Task: estimate the r2SCAN on a learned potential's paths result for O migration by the vacancy mechanism in cubic BaZrO3 (Pm-3m) (charge: -2, path: the easiest).
Answer: diffusion energy barrier 0.75 eV

Q: What does r2SCAN+U give for the (110) surface of inverse trirutile Cr2WO6 (P42/mnm) (ending in O (out of 3 O) over 2 O (out of 3 O) and Cr4W2O6)?
A: The energy of occupied surface states above the valence band maximum is 0.27 eV and the azimuthally averaged tensile surface stress is 0.6 N/m.

Task: estimate the r2SCAN result for the (101) surface of Sr2CuFeO3S (P4/nmm) (ending in O over Fe, from the bulk band edges).
Answer: E_vac − E_CBM 2.93 eV

Q: What does r2SCAN on a learned potential's paths give for oxygen vacancy diffusion in scheelite-type calcium molybdate (ion charge: -2, path: the easiest)?
A: The diffusion energy barrier is 0.70 eV.

Q: What does r2SCAN give for a disordered solid solution of V0.733Ni0.267B (Cmcm, no. 63)?
A: The ΔH_mix is 91.7 meV atom⁻¹, the regular solution parameter Ω is 0.937 eV per shared site, the calculated density is 6.04 g/cm3 and the excess volume over the linear Vegard interpolation between end members is 1.1 %.

Q: What does r2SCAN+rVV10 give for alpha-iodic acid(100) surface (top layer O, then H, I and O)?
A: The specific surface energy is 0.41 J/m².

Task: estimate the HSE06 result for titanium at the aluminum position (Ti_Al) in Al2BeN4Si (I-42m, no. 121) (remark: further charges may be stable).
Answer: donor level (0/+) above E_v 3.66 eV and donor level (0/+) below E_c 1.02 eV

Task: estimate the r2SCAN+rVV10 result for AuPS2 (Pm, no. 6).
Answer: calculated band gap 0.82 eV

Q: What does r2SCAN+rVV10 with HSE06 band edges give for a tin vacancy defect (v_Sn) in tin disulfide (R-3m, no. 166) (Wyckoff 6c, x = 0, y = 0, z = 0.44)?
A: The donor level (0/+) above E_v is 0.95 eV, the donor level (0/+) below E_c is 1.32 eV, the transition level (4-/0) above E_v is 2.04 eV and the transition level (4-/0) below E_c is 0.22 eV.

Q: What does r2SCAN with HSE06 band edges give for sulfur at the fluorine position (S_F) in BaC2Ca2F2O6 (Cmcm, no. 63)?
A: The triple donor level (2+/3+) above E_v is 0.30 eV, the triple donor level (2+/3+) below E_c is 6.47 eV, the double donor level (+/2+) above E_v is 0.90 eV, the double donor level (+/2+) below E_c is 5.88 eV, the donor level (0/+) above E_v is 2.32 eV and the donor level (0/+) below E_c is 4.46 eV.

Q: What does r2SCAN+rVV10 give for Ba4Pt(100) surface (P2/m, no. 10) (top layer Ba, then Ba and Pt)?
A: The electron work function is 2.48 eV.

Task: estimate the r2SCAN result for a phosphorus antisite on the indium site adjacent to silicon at the indium position (P_In–Si_In) in cubic indium phosphide (F-43m, no. 216).
Answer: binding energy ((P_In-Si_In)[3+] from P_In[2+] + Si_In[+], energy released on pairing) -0.67 eV, binding energy ((P_In-Si_In)[2+] from P_In[+] + Si_In[+], energy released on pairing) -0.02 eV and binding energy ((P_In-Si_In)[+] from P_In[0] + Si_In[+], energy released on pairing) 0.52 eV

Q: What does r2SCAN give for Al3CuLa(101) surface (I4mm, no. 107) (top layer a half layer of La, then Al and Cu and, on the other side, top layer a half layer of La, then Al and Al)?
A: The mean specific surface energy is 1.49 J/m² and the mean direction-averaged surface stress (tensile positive) is 0.9 N/m.

Task: estimate the r2SCAN result for the (0001) surface of YAg2Zn3 (P6/mmm) (ending in half a plane of Zn over YAg2).
Answer: azimuthally averaged tensile surface stress 0.4 N/m

Task: estimate the r2SCAN result for a neutral lanthanum vacancy defect (v_La) in lanthanum yttrium oxide (Ibca, no. 73) (8d site (0.25, 0.22, 0), La-rich conditions).
Answer: defect formation energy (no ionic relaxation) 14.77 eV and net magnetic moment change Δμ 1 Bohr magnetons

Q: What does r2SCAN give for Ba3CaSi2(010) surface (Ibam, no. 72) (top layer Ba, then Si, from the bulk band edges)?
A: The E_vac − E_CBM is 1.67 eV.

Task: estimate the r2SCAN result for a random alloy of Y1.25In0.75O3 (Ia-3).
Answer: atomic volume 14.3 Å^3/atom

Task: estimate the r2SCAN with HSE06 band edges result for nitrogen at the sulfur position (N_S) in Cd4S5Zn (R3m, no. 160) (Wyck. 3a, frac. coords. 0 0 0.65, most defect-favoring growth limit).
Answer: E_f(q = +3, E_F = E_VBM) 3.28 eV, E_f(q = +2, E_F = E_VBM) 2.94 eV, E_f(q = 0, E_F = E_VBM) 3.29 eV and E_f(q = -1, E_F = E_VBM) 4.02 eV

Task: estimate the HSE06 result for a hydrogen vacancy defect (v_H) in MgMoO4·H2O (P-1, no. 2) (site multiplicity 2, Wyckoff letter i, coordinates 0.42, 0.91, 0.81).
Answer: double donor level (+/2+) above E_v 0.76 eV, double donor level (+/2+) below E_c 4.93 eV, donor level (0/+) above E_v 1.98 eV, donor level (0/+) below E_c 3.71 eV, acceptor level (-/0) above E_v 2.23 eV and acceptor level (-/0) below E_c 3.46 eV

Task: estimate the r2SCAN result for NpPt(110) surface (Cmcm, no. 63) (top layer Pt, then Np).
Answer: azimuthally averaged tensile surface stress 0.9 N/m

Q: What does r2SCAN give for FeMn2Si(110) surface (F-43m, no. 216) (top layer FeMn2Si, then FeMn2Si)?
A: The local magnetic moment of the topmost Mn atoms is 3.50 Bohr magnetons and the local magnetic moment of the topmost Fe atoms is 1.90 Bohr magnetons.

Task: estimate the r2SCAN result for the (110) surface of LiZnPO4·H2O (Pna21) (ending in H over O, half a plane of Li2H4, O, O, H and ZnPO2).
Answer: energy of occupied surface states above the valence band maximum 0.52 eV and azimuthally averaged tensile surface stress -0.2 N/m

Task: estimate the r2SCAN result for a nitrogen vacancy defect adjacent to interstitial hydrogen (v_N–H_i) in 2H-aluminum nitride (remark: the atom fills the vacancy).
Answer: binding energy ((v_N-H_i)[2+] from v_N[+] + H_i[+], energy released on pairing) 1.50 eV

Q: What does HSE06 give for the (21-1) surface of La3Y13O24 (C2) (ending in 3 O over 6 O, from the bulk band edges)?
A: The E_vac − E_CBM is 1.22 eV.